Computed values

GGA-PBEsol gives MnFePtCo9 [P3m1] a mean density of states in a window of roughly ±0.4 eV centred on E_F of 1.357 states/eV per atom, a DOS spin polarization near E_F of -29.24 % and a maximum site-projected spin moment of 2.560 μ_B.